- trigonal Se: PBE+D3(BJ) energy relative to the P3121 structure 0.00 meV/atom
- hexagonal TiO2 (P6_222): r²SCAN energy relative to the P3121 structure 0.02 meV/atom